| crystal | system | theory | remark | zero-point correction to the forward barrier (with hydrogen) [eV] | zero-point correction to the forward barrier (with deuterium) [eV] | zero-point correction to the reverse barrier (with hydrogen) [eV] | zero-point correction to the reverse barrier (with deuterium) [eV] | zero-point correction to the reaction energy (with hydrogen) [eV] | zero-point correction to the reaction energy (with deuterium) [eV] |
|---|---|---|---|---|---|---|---|---|---|
| C dangling bond (backed by three Si, a C adatom over a second-layer C) near the interface of SiO2 on the polar faces of 4H-SiC (model 2) | 0.5 Å into the amorphous SiO2 from interface 1, the Si face, (0001), of 4H-SiC against SiO2, total charge 0, reaction: C• + H2 → C-H + H | DFT (r2SCAN) | one path at one site in one model; the released atom ends up bonded, not free; only H's modes are counted; the same calculation in HSE06 missed its lab check | -0.086 | -0.061 | -0.187 | -0.132 | 0.101 | 0.071 |